Calculations on the reaction SiH3CH3* → CH3* + SiH3* on Ni/Si-terminated NiSi(111) precovered with 1.9 (EtCp) per nm² (1.54 nm² cell) with rev-vdW-DF2 (remark: this method missed its lab check on clean surfaces' barriers; only an estimate, as no saddle converged) yield a forward activation barrier from the adsorbed reactant of 0.91 eV, an E$_a$,rev (from separately adsorbed products) of 2.08 eV and a transition-state energy referenced to the vapour-phase reactant of 0.58 eV.
Calculations on the reaction SiHCl3* → SiCl3* + H* on Si-terminated IrSi(011) (axes b < a < c) precovered with 3.8 PF3 per nm² (1.57 nm² cell) with rev-vdW-DF2 (remark: this method missed its lab check on clean surfaces' barriers) yield a forward activation barrier from the adsorbed reactant of 0.34 eV, a transition-state energy referenced to the vapour-phase reactant of -0.01 eV and a transition-state energy relative to that on the clean surface, both referenced to the gas phase of 0.43 eV.
With rev-vdW-DF2, we obtain for the reaction Ir(EtCp)(cod)* → Ir(cod)* + (EtCp)* on Ir(111) precovered with 3.7 CO per nm² (1.61 nm² cell, cod: 1,5-cyclooctadiene) (remark: this method missed its lab check on clean surfaces' barriers; the barrier may be too high, as the path starts above the reactants' lowest state; DFT didn't follow the whole path) a forward activation barrier from the adsorbed reactant of 1.21 eV.
With RPBE//rev-vdW-DF2, we obtain for the elementary step MoCl$_4$* → MoCl$_3$* + Cl* on Si-covered Mo(321) with 5.4 preadsorbed Si atoms per nm² (1.11 nm² cell) (remark: it may split as it lands; the top lies below the separated reactants or products) a forward activation barrier from the adsorbed reactant of -0.01 eV.
With rev-vdW-DF2, we obtain for the reaction cyclo[CCCCHCHCH]* → CCHCHCHCC* on Si-terminated tetragonal WSi2(112) precovered with 14.5 Si per nm² (1.24 nm² cell) (remark: this method missed its lab check on clean surfaces' barriers; the surface itself rearranges; the layer rearranges into a lower form than its reference; the search may have missed a lower arrangement of the layer) a forward activation barrier from the adsorbed reactant of 2.28 eV.
With optB88-vdW//rev-vdW-DF2, we obtain for the dissociation of adsorbed CH$_2$C(C)NCCHN into adsorbed CHC(C)NCCHN and H on the Co/Si-terminated CoSi$_2$(110) surface (remark: the same calculation in rev-vdW-DF2 missed its lab check) a forward activation barrier from the adsorbed reactant of 0.60 eV.
With RPBE//rev-vdW-DF2, we obtain for the reaction AlCpCl* → Al(Cp)* + Cl* on Al-terminated D023-ZrAl3(110) a forward activation barrier from the adsorbed reactant of 0.07 eV.
With rev-vdW-DF2, we obtain for the reaction Co(acac)2* → Co(CH3C(O)CHC(CH2)O)(acac)* + H* on Co/Si-terminated CoSi(100) precovered with 2.6 N(CH3)2 per nm² (1.56 nm² cell, acac: acetylacetonate) (remark: this method missed its lab check on clean surfaces' barriers) a forward activation barrier from the adsorbed reactant of 0.80 eV, a transition-state energy referenced to the vapour-phase reactant of -0.44 eV and a transition-state energy relative to that on the clean surface, both referenced to the gas phase of 1.85 eV.
With optB88-vdW//rev-vdW-DF2, we obtain for the reaction CHOH* → HCO* + H* on Al/Cu-terminated η2-CuAl(001) (axes b < c < a) (remark: the same calculation in rev-vdW-DF2 missed its lab check) a forward activation barrier from the adsorbed reactant of 0.63 eV.
With optB88-vdW//rev-vdW-DF2, we obtain for the reaction Al(CH3)2Cl* → Al(CH3)2* + Cl* on Al-terminated RuAl(100) precovered with 5.6 Cl per nm² (1.07 nm² cell) (remark: the same calculation in rev-vdW-DF2 missed its lab check on clean surfaces' barriers; the search may have missed a lower arrangement of the layer; only an estimate, as no saddle converged) a forward activation barrier from the adsorbed reactant of 1.04 eV and a transition-state energy relative to that on the clean surface, both referenced to the gas phase of 0.59 eV.
With optB88-vdW//rev-vdW-DF2, we obtain for the reaction SiH3Cl* → SiH3* + Cl* on Si-terminated MnP-type RhSi(011) (axes b < a < c) precovered with 4.4 CH2CHCH2 per nm² (1.58 nm² cell) (remark: the same calculation in rev-vdW-DF2 missed its lab check on clean surfaces' barriers; an adsorbed state may be short-lived; the layer rearranges into a higher form than its reference, and a lower one may exist; the path may rise further; only an estimate, as no saddle converged) a forward activation barrier from the adsorbed reactant of 1.44 eV.
Calculations on the elementary step *ZnF → *Zn + *F on Pt(111) with optB88-vdW//rev-vdW-DF2 (remark: the same calculation in rev-vdW-DF2 missed its lab check) yield a forward activation barrier from the adsorbed reactant of 1.24 eV.
Calculations on the reaction Cu(acac)2* → Cu(acac)* + acac* on Al-terminated θ-CuAl2(001) precovered with 3.8 CH3 per nm² (1.83 nm² cell, acac: acetylacetonate) with optB88-vdW//rev-vdW-DF2 (remark: the same calculation in rev-vdW-DF2 missed its lab check on clean surfaces' barriers; the surface itself rearranges; an adsorbed state may be short-lived; it may split as it lands; the search may have missed a lower arrangement of the layer) yield a forward activation barrier from the adsorbed reactant of 0.34 eV.
Calculations on the reaction AlH2(Me-amd)* → AlH2* + Me-amd* on Co(0001) (Me-amd: N,N'-dimethylacetamidinate) with r2SCAN+rVV10//rev-vdW-DF2 (remark: the same calculation in rev-vdW-DF2 missed its lab check; its magnetic state may differ from rev-vdW-DF2's; only an estimate, as no saddle converged; a reactant or product has no intact minimum; further bonds break past the saddle) yield a forward activation barrier from the adsorbed reactant of 1.47 eV and a transition-state energy referenced to the vapour-phase reactant of -1.00 eV.
With rev-vdW-DF2, we obtain for the decomposition of surface-bound SiH$_3$CH$_3$ to surface-bound CH$_3$ and SiH$_3$ on silicon-terminated Mo$_5$Si$_3$(110) (remark: this method missed its lab check; it probably has a faster way to split) a forward activation barrier from the adsorbed reactant of 1.77 eV and a transition-state energy referenced to the vapour-phase reactant of 0.52 eV.
With optB88-vdW//rev-vdW-DF2, we obtain for the SiH$_3$F* → SiH$_3$* + F* elementary reaction on Si-terminated ZrSi$_2$ ((021) facet, axes c < a < b) (remark: the same calculation in rev-vdW-DF2 missed its lab check; DFT didn't follow the whole path) a forward activation barrier from the adsorbed reactant of 0.52 eV and a transition-state energy referenced to the vapour-phase reactant of 0.03 eV.
Calculations on Ru(acac)2(CO)$_2$* → Ru(acac)(CO)$_2$* + acac* on Ru(0001)/CH$_3$ (5.0 CH$_3$ per nm²) (1.59 nm² cell, acac: acetylacetonate) with optB88-vdW//rev-vdW-DF2 (remark: the same calculation in rev-vdW-DF2 missed its lab check on clean surfaces' barriers) yield a forward activation barrier from the adsorbed reactant of 1.48 eV.
Calculations on Ti(CH$_3$)$_2$* dissociation into Ti(CH$_3$)* and CH$_3$* on the Si/Ti-terminated Ti$_5$Si$_3$(0001) surface with rev-vdW-DF2 (remark: this method missed its lab check; the program warned about an electronic state) yield a forward activation barrier from the adsorbed reactant of 0.62 eV.
With optB88-vdW//rev-vdW-DF2, we obtain for the step SiBr$_2$N(CH$_3$)$_2$* → N(CH$_3$)$_2$* + SiBr$_2$* on the tetragonal polymorph of MoSi$_2$, (110) facet, Mo/Si-terminated (remark: the same calculation in rev-vdW-DF2 missed its lab check) a forward activation barrier from the adsorbed reactant of 0.93 eV.
With optB88-vdW//rev-vdW-DF2, we obtain for the reaction SiH$_2$Cl$_2$* → SiHCl$_2$* + H* on Ni-terminated δ-Ni$_2$Si(100) (axes b < a < c) precovered with 2.9 PF$_3$ per nm² (1.05 nm² cell) (remark: the same calculation in rev-vdW-DF2 missed its lab check on clean surfaces' barriers; the layer rearranges into a higher form than its reference, and a lower one may exist; it may split as it lands) a forward activation barrier from the adsorbed reactant of 0.05 eV.
Calculations on iodine transfer to the surface (TaI$_2$* → TaI* + I*) on Al-terminated Al$_3$Ta(110) with an initial Al adatom density of 17.2 nm⁻² (1.4 nm² cell) with optB88-vdW//rev-vdW-DF2 (remark: the same calculation in rev-vdW-DF2 missed its lab check on clean surfaces' barriers; the surface itself rearranges; an adsorbed state may be short-lived; the top lies below the separated reactants or products) yield a forward activation barrier from the adsorbed reactant of 0.37 eV.
With optB88-vdW//rev-vdW-DF2, we obtain for the elementary step (CH3C5H4)* → cyclo[C(CH$_2$)CHCHCHCH]* + H* on the Rh(100) surface (remark: the same calculation in rev-vdW-DF2 missed its lab check) a forward activation barrier from the adsorbed reactant of 0.41 eV.
Calculations on *CH$_3$C(CH$_2$)CH$_3$ → *CH$_3$C(CH$_2$)CH$_2$ + *H on NiAl(100) (Al-terminated) with r2SCAN+rVV10//rev-vdW-DF2 (remark: the same calculation in rev-vdW-DF2 missed its lab check) yield a forward activation barrier from the adsorbed reactant of 1.10 eV and a transition-state energy referenced to the vapour-phase reactant of -0.58 eV.
Calculations on CH$_2$ICH(ads) → CH$_2$CH(ads) + I(ads) on the W(110) surface with RPBE//rev-vdW-DF2 (remark: the saddle is mainly another motion than the bond's breaking) yield a forward activation barrier from the adsorbed reactant of 0.02 eV.
Calculations on the splitting of surface-bound Al(CH$_3$)$_2$Cl into surface-bound Al(CH$_3$)$_2$ and Cl on the Al/Ir-terminated (110) face of IrAl already carrying 15.6 adsorbed iridium atoms per square nanometer (1.02 nm² cell) with r2SCAN+rVV10//rev-vdW-DF2 (remark: the same calculation in rev-vdW-DF2 missed its lab check on clean surfaces' barriers; a bond is so stretched that an adsorbate may be little more than its pieces; an adsorbed state may be short-lived; it may split as it lands; the barrier may be far too high, as the path may not begin at the reactant's lowest pose) yield a forward activation barrier from the adsorbed reactant of 0.60 eV.
With rev-vdW-DF2, we obtain for the reaction Ni(CH2CHCH2)(Cp)* → Ni(cyclo[CCHCHCHCH])(CH2CHCH2)* + H* on Si-terminated NiSi2(111) precovered with 2.6 N(CH3)2 per nm² (1.15 nm² cell) (remark: this method missed its lab check on clean surfaces' barriers) a forward activation barrier from the adsorbed reactant of 1.14 eV, a transition-state energy referenced to the vapour-phase reactant of -0.13 eV and a transition-state energy relative to that on the clean surface, both referenced to the gas phase of 0.60 eV.
With RPBE//rev-vdW-DF2, we obtain for the reaction H2O* → OH* + H* on Si-terminated PtSi(011) (axes b < a < c) precovered with 15.8 Si per nm² (1.58 nm² cell) (remark: the surface itself rearranges; the search may have missed a lower arrangement of the layer; the reactant is unbound in this method, so this means little) a forward activation barrier from the adsorbed reactant of 0.15 eV.
With optB88-vdW//rev-vdW-DF2, we obtain for CH$_3$* dissociating into CH$_2$* and H* on Al/Rh-terminated RhAl (110) precovered with 7.9 CH$_3$ per square nanometre (1.01 nm² cell) (remark: the same calculation in rev-vdW-DF2 missed its lab check on clean surfaces' barriers) a forward activation barrier from the adsorbed reactant of 0.89 eV, an E$_a$,rev (from separately adsorbed products) of 0.53 eV and a transition-state energy relative to that on the clean surface, both referenced to the gas phase of 1.20 eV.
Calculations on the reaction Hf(N(CH3)2)3(NH2)(Cp)* → Hf(N(CH3)2)3Cp(NH)* + H* on Hf/N-terminated HfN(100) with rev-vdW-DF2 (remark: this method missed its lab check; only an estimate, as no saddle converged) yield a forward activation barrier from the adsorbed reactant of 1.06 eV.
With rev-vdW-DF2, we obtain for the reaction Sc(MeCp)3* → Sc(cyclo[C(CH2)CHCHCHCH])(MeCp)2* + H* on Al/Sc-terminated Al3Sc(111) precovered with 3.4 C2H5 per nm² (2.03 nm² cell) (remark: this method missed its lab check on clean surfaces' barriers; the surface itself rearranges; the layer rearranges into a higher form than its reference, and a lower one may exist) a forward activation barrier from the adsorbed reactant of 1.02 eV and a transition-state energy relative to that on the clean surface, both referenced to the gas phase of 0.69 eV.
With optB88-vdW//rev-vdW-DF2, we obtain for the reaction Ti(CH3)Cl3* → Ti(CH3)Cl2* + Cl* on Al-terminated γ-TiAl(110) precovered with 8.8 Cl per nm² (1.37 nm² cell) (remark: the same calculation in rev-vdW-DF2 missed its lab check on clean surfaces' barriers; the surface itself rearranges; the layer rearranges into a lower form than its reference; an adsorbed state may be short-lived; counts from the reactant's rearranged layer; the top may be too high, as its layer is in a higher form than the reactant's; the search may have missed a lower arrangement of the layer; may include a further rebuilding of the surface; the layer is metastable; only an estimate, as no saddle converged) a forward activation barrier from the adsorbed reactant of 3.02 eV.
Calculations on the reaction Al(N(CH3)2)2(Me-amd)* → Al(N(CH3)2)(Me-amd)* + N(CH3)2* on Al-terminated Ni2Al3(10-11) (Me-amd: N,N'-dimethylacetamidinate) with RPBE//rev-vdW-DF2 (remark: the barrier may be far too high, as the path may not begin at the reactant's lowest pose) yield a forward activation barrier from the adsorbed reactant of 0.32 eV and a transition-state energy referenced to the vapour-phase reactant of -0.45 eV.